Q: What does HSE06 on r²SCAN geometries give for an O atom (bonded to 3 Zn; 3.77 Å from the defect) at interstitial H (charge -1; as a hydroxyl; nearest metals Zn at 2.5 Å, Zn at 2.5 Å, In at 2.5 Å, Zn at 2.6 Å and Zn at 2.8 Å) in a-InZnO (In:Zn = 1:2) (remark: such values missed their lab check; a learned potential made the glass; metals trap two of the electrons, and in HSE06 such forms are almost never as stable as charge +1; the sign means little, as η is near 1)?
A: The ¹⁷O quadrupole coupling C_Q (eQV_zz/h) is 3.16 MHz.